DFT results

Crystal; Symmetry; System; Theory; Remark; Result
Hf2TiNbSi8; C222; neutral Hf-on-Si antisite (next to 3 Hf, 1 Nb, 9 Si and 1 Ti), 36-atom cell, from the pure elements; optPBE-vdW; doubtful: it includes the strain energy of another functional's geometry; formation energy E_f 1.43 eV
CoNi3Cu2; -; film, in (0001) orientation,, thickness ≈ 12 Å, Ru substituted for the outermost Ni; DFT-r2SCAN; -; calculated energy gap 0.00 eV
CoCu3Al6; P3m1; -; DFT-r2SCAN; -; cell volume per atom 14.2 Å3/atom
scheelite ZrGeO4; -; Li replacing Zr, sublattice concentration 1/8; HSEsol; -; "calculated largest energy gap near the Fermi level 4.554 eV; calculated E_gap (HOMO-LUMO) 0.102 eV; net spin magnetisation per cell 3 Bohr magnetons; maximum local spin moment 0.439 Bohr magnetons"
Cu2I3(010) slab; Cc; d_slab = 6.1 Å; r2SCAN+SOC; -; calculated energy gap 0.00 eV
Sc3InGaN5; R3m; neutral N vacancy (site 4 of 5), 40-atom cell, from the pure elements; SevenNet-l3i5 (machine-learned potential); -; formation energy E_f 2.09 eV
RaCa2Sb2; P-3m1; (10-11) surface, 11.9 Å film; PET-MAD-S 1.6 (machine-learned potential); -; γ_surf 0.43 J m⁻²
Ga2Se2Te; I4_1md; Cd replacing Ga, sublattice concentration 1/12; DFT-HSE06; -; "calculated largest energy gap near the Fermi level 2.365 eV; calculated E_gap (HOMO-LUMO) 0.000 eV"